Calculations on CsPb2ReO6 in P2_1/m with HSE06 hybrid DFT yield a calculated smallest valence-to-conduction band separation at the same k-point of 2.64 eV.